Simulation summary

r²SCAN gives an excess oxygen atom in a-TiN (individual cell, minimum-energy site, local environment: Ti at 1.95, 1.99, 2.02, 2.05 Å) (remark: a learned potential made the glass) a vibrational frequency ν_min of O (lowest of 3 modes, fixed host) of 395 cm^-1, an O vibrational frequency (host atoms fixed, middle of three modes) of 450 cm^-1 and a highest of the three O vibrational frequencies with host atoms fixed of 618 cm^-1.
r²SCAN predicts that interstitial C in monoclinic HfO2 [P21/c] (net spin 0 μB at charge +2 and 1 μB at charge +1) (remark: this method missed its lab check) has an E(2+/+) - E_VBM of 2.70 eV and an E_CBM - E(2+/+) of 1.88 eV.
LAK on r2SCAN geometries gives a Ga atom (neighbours O at 1.78, 1.82 and 1.91 Å; nearest metal In at 3.09 Å; 1.77 Å from the defect) at an O vacancy (charge +1; the missing O was bonded to 2 In and 1 Ga; nearest metals In at 1.7 Å, Ga at 1.8 Å, In at 2.5 Å, Ga at 2.9 Å and Zn at 3.0 Å) in amorphous phase of In-Ga-Zn-O with 2:3:1 cation stoichiometry (remark: a learned potential made the glass; this form is never the stable one in HSE06) an atomic s spin population ρs in the PAW sphere of 0.037 electrons, a p-projected spin density integrated over the atomic PAW sphere of 0.068 electrons and a spin-up minus spin-down d occupation in the atom's PAW sphere of 0.014 electrons.
r²SCAN gives an In atom (bonded to 6 O at 2.05 to 2.35 Å) in low-density non-crystalline InGaZnO4 (mass density 5.53 g/cm³) (defect-free quenched configuration #5) (remark: such values missed their lab check, which had only other elements; a learned potential made the glass) a ¹¹⁵In quadrupolar coupling constant C_Q of -149 MHz and an asymmetry parameter of the nuclear quadrupole interaction of 0.55.